Simulation summary

| formula | symmetry | case | method | result |
|---|---|---|---|---|
| AlBNP | C2/m | on the lattice of GaBNP | rev-vdW-DF2 | average electron effective mass 0.47 m0 |
| CdCuGe2As4 | I-4 | - | r²SCAN | atomic volume 23.2 Å³ per atom |